DFT results

Calculations on the elementary step cyclo[CCCH2CH2CHCHCH2CH]* + O* -> cyclo[CCCH2CH2CCHCH2CH]* + OH* on the Ru(0001) surface with rev-vdW-DF2 (remark: this method missed its lab check) yield an ETS − EIS, with the reactants adsorbed separately as the initial state of 1.42 eV.
With rev-vdW-DF2, we obtain for the surface step MoCl4* + H* ⟶ MoCl3* + HCl* on tetragonal MoSi2(112) terminated by Si (remark: this method missed its lab check; the barrier may be too low, as DFT didn't follow the whole path) an ETS − EIS, with the reactants adsorbed separately as the initial state of 1.43 eV.
With r2SCAN+rVV10//rev-vdW-DF2, we obtain for the reaction H2* + F* → HF* + H* on Mo(110) precovered with 8.0 O per nm² (1.12 nm² cell) (remark: the same calculation in rev-vdW-DF2 missed its lab check on clean surfaces' barriers) an ETS − EIS, with the reactants adsorbed separately as the initial state of 0.91 eV and a reverse barrier referenced to the products adsorbed separately of 0.55 eV.
With rev-vdW-DF2, we obtain for the reaction Ir(MeCp)(chd)* + O* → Ir(cyclo[C(CH2)CHCHCHCH])(chd)* + OH* on Ir(111) precovered with 5.0 O per nm² (1.61 nm² cell, chd: 1,3-cyclohexadiene) (remark: this method missed its lab check on clean surfaces' barriers) an ETS − EIS, with the reactants adsorbed separately as the initial state of 1.23 eV.